Simulation summary

Q: What does RPBE give for a (010)-oriented film of cobalt monoboride (thickness ≈ 11 Å, C substituted for the outermost B)?
A: The calculated band gap is 0.0 eV.